DFT results

formula, case, method, remark, result
bare (001) face of silicon in its (2×1) phase, "reaction NH3(g) → NH2* + H* (dissociative adsorption) at facing atoms of two dimer rows (bare Si and bare Si), cell area 2.36 nm²", r2SCAN+rVV10, the path was followed in a higher electronic state, "change in the cell's outward dipole (with the products adsorbed, from the surface before the step) 0.31 e Å"
amorphous SiO2 surface bearing 4.1 OH per square nanometer, "etch step (*O)2Si(OH)2 + H2O(g) → (*O)Si(OH)3 + *OH (H2O breaking the Si-O back bond, with a neighbouring group of the surface as the proton's relay; once the site has reacted with 1 H2O), Si site with initial Si-O bond lengths of 1.61, 1.63, 1.63 and 1.63 Å, cleavage of the 1.63 Å bond, 1.45 nm² surface cell", r2SCAN+rVV10, "one patch of a glass that a learned potential made; one site of one small amorphous model; the surface is metastable, as it has a lower form", "out-of-plane dipole change per cell with the reaction products still adsorbed (relative to the surface before reaction, positive outwards) 0.07 e Å"